Simulation summary

Within RPBE//rev-vdW-DF2, AlF<sub>2</sub>(ads) → AlF(ads) + F(ads) on the Mo(321) surface is found to have an activation barrier relative to the adsorbed reactant of 0.12 eV. Within optB88-vdW//rev-vdW-DF2, dissociation of adsorbed SiBr<sub>3</sub>Cl into SiBr<sub>2</sub>Cl* and Br* on Si-terminated C54 TiSi<sub>2</sub>(111) (remark: the same calculation in rev-vdW-DF2 missed its lab check) is found to have an activation barrier relative to the adsorbed reactant of 0.41 eV and an apparent activation energy relative to the gas-phase reactant of -0.18 eV.